Formula  Symmetry  Method  450 nm reflectance [%]  550 nm reflectance [%]  633 nm reflectance [%]  650 nm reflectance [%]
orthorhombic Pd8Mg2Sb  Immm  DFT-r2SCAN  52  57  62  62
La3Cu2Au  P-3m1  DFT-r2SCAN  47  56  52  52
La2Pd4In3  Cmce  DFT-r2SCAN  47  50  56  57
La3Ni2Si2N3  I4/mmm  DFT-r2SCAN  33  29  25  25
NbW3  Fm-3m  DFT-r2SCAN  52  53  60  61
Sc5HfSb6  C2/m  r2SCAN+rVV10  44  44  44  44
ScRuIn  Cmcm  DFT-r2SCAN  51  54  51  51
tetragonal AlPt5Fe4  P4/mmm  DFT-r2SCAN  54  58  57  57
monoclinic NiNb2Te2Se4  C2/m  r2SCAN+rVV10  38  35  38  38
tetragonal Pt2Pd  I4/mmm  DFT-r2SCAN  70  76  79  79
hexagonal TlGd2  P63/mmc  DFT-r2SCAN  41  47  51  51
tetragonal ZnIr2Rh5  I4/mmm  DFT-r2SCAN  71  77  78  78
tetragonal Zn3Pt4Sr2Si  P-4m2  DFT-r2SCAN  53  58  61  61
trigonal BiZrHfSb  P-3m1  r2SCAN+rVV10  47  45  48  49
monoclinic Cu2Pd6Ge  C2/m  DFT-r2SCAN  57  64  68  68
Nb4Ir5In  P4/mmm  DFT-r2SCAN  59  59  52  51